First-principles data

compound & space group & case & functional & result \\
\hline
Rb2Be8AsP5 & P2/m & - & DFT-HSE06 & theoretical band gap 1.2 eV \\
Zr4V8W4C7N & Fmm2 & - & DFT-HSE06 & density of states within about 0.4 eV of the Fermi level 0.334 states/eV per atom \\
AgBr & - & (110) film, about 14 Å thick, with Na for the outermost Ag & DFT-PBEsol & electron affinity 3.3 eV \\
SrPdNiSb2 & P4/nmm & - & DFT-PBEsol & energy of formation -0.7 eV/atom \\